formula	case	functional	remark	molecular adsorption energy (negative if bound) [eV]
amorphous Si3N4 with 4.3 NH2 and 4.3 NH per nm²	tricarbonyl(1,3-cyclohexadiene)ruthenium adsorbed on a full inhibitor layer of acetylacetone (enol) (bound by Hacac + NH2* → C5H7O2* + NH3; 3.4 per nm²), 1.16 nm² cell	r2SCAN+rVV10	not checked against measurements; one patch of a glass that a learned potential made; the slab has a lower form	-0.62
TiN (100), bare	(1-ethyl-1,4-cyclohexadiene)(ethylbenzene)ruthenium adsorbed, 1.16 nm² surface unit cell	rev-vdW-DF2//r2SCAN+rVV10	not checked against measurements; a lower, reacted state exists; crowded by its periodic images	-1.01